DFT results

When a defect pair of H in an interstitial position and substitutional Al on the Si site in hafnon (HfSiO4) (in its lowest form at each charge) is calculated with HSE06 hybrid DFT (remark: the supercell may bias an open shell's anisotropy; not checked against measurements), the lowest diagonal component of the elastic dipole tensor in its principal axes, for charge state +1 and a Fermi level at the valence band edge (positive if it swells the crystal) is 6.6 eV, the middle principal elastic dipole moment at charge +1, Fermi level at VBM (sign convention: positive expands the crystal) is 7.6 eV and the most positive principal value of the elastic dipole tensor for charge state +1, Fermi level pinned at the VBM (positive for an expansive defect) is 14.3 eV. When Ge on Si's site next to interstitial Cu in alpha-quartz SiO2 (P3221) (in its lowest form at each charge) is calculated with HSEsol (remark: the supercell may bias an open shell's anisotropy; not checked against measurements), the lowest diagonal component of the elastic dipole tensor in its principal axes, for charge state +2 and a Fermi level at the valence band edge (positive if it swells the crystal) is -2.8 eV, the middle principal elastic dipole moment at charge +2, Fermi level at VBM (sign convention: positive expands the crystal) is -1.2 eV and the most positive principal value of the elastic dipole tensor for charge state +2, Fermi level pinned at the VBM (positive for an expansive defect) is 3.8 eV. We ran DD-r2SCAN on a defect pair of a Si monovacancy and C on the Si site in zinc blende SiC (in its lowest form at each charge) (remark: the spin is unsure; not checked against measurements) and found that its lowest diagonal component of the elastic dipole tensor in its principal axes, for charge state -1 and a Fermi level at the valence band edge (positive if it swells the crystal) is -14.3 eV, its middle principal elastic dipole moment at charge -1, Fermi level at VBM (sign convention: positive expands the crystal) is -12.0 eV and its most positive principal value of the elastic dipole tensor for charge state -1, Fermi level pinned at the VBM (positive for an expansive defect) is -5.6 eV. When a defect pair of F in an interstitial position and a substitutional S impurity in Ge (in its lowest form at each charge) is calculated with DD-r2SCAN, the lowest diagonal component of the elastic dipole tensor in its principal axes, for charge state +1 and a Fermi level at the valence band edge (positive if it swells the crystal) is 4.5 eV, the middle principal elastic dipole moment at charge +1, Fermi level at VBM (sign convention: positive expands the crystal) is 4.5 eV and the most positive principal value of the elastic dipole tensor for charge state +1, Fermi level pinned at the VBM (positive for an expansive defect) is 8.7 eV. We ran r2SCAN meta-GGA on a defect pair of substitutional Zr on the Al site and substitutional La on the Al site in α-Al2O3 (in its lowest form at each charge) (remark: not checked against measurements) and found that its lowest diagonal component of the elastic dipole tensor in its principal axes, for charge state +1 and a Fermi level at the valence band edge (positive if it swells the crystal) is 38.8 eV, its middle principal elastic dipole moment at charge +1, Fermi level at VBM (sign convention: positive expands the crystal) is 51.1 eV and its most positive principal value of the elastic dipole tensor for charge state +1, Fermi level pinned at the VBM (positive for an expansive defect) is 51.1 eV. When substitutional Nb on the Ga site in gallium nitride (GaN) (in its lowest form at each charge) is calculated with DD-r2SCAN (remark: not checked against measurements), the lowest principal elastic dipole moment at charge 0 (positive sign: defect expands the lattice) is 5.4 eV, the intermediate principal elastic dipole component, charge 0 (sign convention: positive = expansive) is 11.1 eV and the maximum eigenvalue of the elastic dipole tensor Pij for q = 0 (positive = expansive) is 11.1 eV. When a defect pair of substitutional Sr on the Hf site and substitutional N on the O site in monoclinic HfO2 (P21/c) (in its lowest form at each charge) is calculated with DD-r2SCAN (remark: not checked against measurements), the lowest diagonal component of the elastic dipole tensor in its principal axes, for charge state +3 and a Fermi level at the valence band edge (positive if it swells the crystal) is 10.4 eV, the middle principal elastic dipole moment at charge +3, Fermi level at VBM (sign convention: positive expands the crystal) is 21.7 eV and the most positive principal value of the elastic dipole tensor for charge state +3, Fermi level pinned at the VBM (positive for an expansive defect) is 27.1 eV. When Ca on Zr's site next to N on O's site in monoclinic ZrO2 (P21/c) (in its lowest form at each charge) is calculated with r2SCAN meta-GGA (remark: not checked against measurements), the lowest diagonal component of the elastic dipole tensor in its principal axes, for charge state +3 and a Fermi level at the valence band edge (positive if it swells the crystal) is 11.2 eV, the middle principal elastic dipole moment at charge +3, Fermi level at VBM (sign convention: positive expands the crystal) is 22.4 eV and the most positive principal value of the elastic dipole tensor for charge state +3, Fermi level pinned at the VBM (positive for an expansive defect) is 24.4 eV. When Ga in an interstitial position in rhombohedral LaAlO3 (R-3c) (in the lowest form on its migration path) is calculated with HSE06 hybrid DFT (remark: rough, as the host's stress is far from linear; a rival form or path lies close; not checked against measurements), the lowest diagonal component of the elastic dipole tensor in its principal axes, for charge state +1 and a Fermi level at the valence band edge (positive if it swells the crystal) is 21.2 eV, the middle principal elastic dipole moment at charge +1, Fermi level at VBM (sign convention: positive expands the crystal) is 23.4 eV and the most positive principal value of the elastic dipole tensor for charge state +1, Fermi level pinned at the VBM (positive for an expansive defect) is 41.7 eV. We ran r2SCAN meta-GGA on a defect pair of substitutional Mg on the Ga site and Ga on the As site in gallium arsenide (GaAs) (in its lowest form at each charge) and found that its lowest diagonal component of the elastic dipole tensor in its principal axes, for charge state -1 and a Fermi level at the valence band edge (positive if it swells the crystal) is -2.6 eV, its middle principal elastic dipole moment at charge -1, Fermi level at VBM (sign convention: positive expands the crystal) is 8.5 eV and its most positive principal value of the elastic dipole tensor for charge state -1, Fermi level pinned at the VBM (positive for an expansive defect) is 8.5 eV. We ran HSE06 hybrid DFT on a defect pair of substitutional Mg on the Al site and substitutional Hf on the Al site in aluminum nitride (AlN) (in its lowest form at each charge) (remark: not checked against measurements) and found that its lowest principal elastic dipole moment at charge 0 (positive sign: defect expands the lattice) is 10.1 eV, its intermediate principal elastic dipole component, charge 0 (sign convention: positive = expansive) is 19.0 eV and its maximum eigenvalue of the elastic dipole tensor Pij for q = 0 (positive = expansive) is 20.3 eV. We ran DD-r2SCAN on a defect pair of substitutional Be on the B site and substitutional Be on the B site in BN (F-43m) (in its lowest form at each charge) (remark: the spin is unsure; not checked against measurements) and found that its lowest principal elastic dipole moment at charge 0 (positive sign: defect expands the lattice) is 4.8 eV, its intermediate principal elastic dipole component, charge 0 (sign convention: positive = expansive) is 18.5 eV and its maximum eigenvalue of the elastic dipole tensor Pij for q = 0 (positive = expansive) is 18.7 eV. We ran DD-r2SCAN on As on Si's site next to Te on Si's site in diamond cubic Si (Fd-3m) (in its lowest form at each charge) (remark: the pair may not be bound) and found that its lowest diagonal component of the elastic dipole tensor in its principal axes, for charge state +2 and a Fermi level at the valence band edge (positive if it swells the crystal) is 8.1 eV, its middle principal elastic dipole moment at charge +2, Fermi level at VBM (sign convention: positive expands the crystal) is 8.1 eV and its most positive principal value of the elastic dipole tensor for charge state +2, Fermi level pinned at the VBM (positive for an expansive defect) is 16.2 eV. When F on O's site next to a vacancy of O in cubic Sc2O3 (Ia-3) (in the lowest form on its migration path) is calculated with r2SCAN meta-GGA (remark: the pair may not be bound; a rival form or path lies close; not checked against measurements), the lowest diagonal component of the elastic dipole tensor in its principal axes, for charge state +3 and a Fermi level at the valence band edge (positive if it swells the crystal) is 2.5 eV, the middle principal elastic dipole moment at charge +3, Fermi level at VBM (sign convention: positive expands the crystal) is 6.4 eV and the most positive principal value of the elastic dipole tensor for charge state +3, Fermi level pinned at the VBM (positive for an expansive defect) is 8.8 eV.